Simulation summary

With an optimally tuned hybrid, we obtain for BeSiN$_{2}$ in P$\bar{4}$m2 a theoretical energy gap of 5.54 eV.
Calculations on In$_{4}$Sb$_{3}$P in Pmm2 with r2SCAN+rVV10 yield a net magnetic moment μ of 0.00 Bohr magnetons per atom.
With HSE06+D3, we obtain for As$_{2}$S$_{3}$ in Pna2$_{1}$ (window: 150 450) (remark: relaxed again to a c axis 8% shorter than its try's) a HSE06 phonon frequency ω of the strongest Raman-active mode with 150 < ω < 450 cm⁻¹ of 374 cm^-1, an absolute Raman efficiency of the dominant line in the 150 to 450 cm⁻¹ window at the HSE06 level of 1843.3 10⁻⁹ per cm and steradian, a HSE06 Raman efficiency summed over all non-longitudinal modes between 150 and 450 cm⁻¹ of 8371.5 10⁻⁹ per cm and steradian, an integrated intensity of the strongest Raman peak between 150 and 450 cm⁻¹ relative to the whole spectrum (HSE06) of 20 % and a highest Γ-point phonon frequency without LO–TO splitting (HSE06) of 408 cm^-1.
With r²SCAN, we obtain for ReRuOsB6 in P-3m1 a theoretical energy gap of 0.00 eV.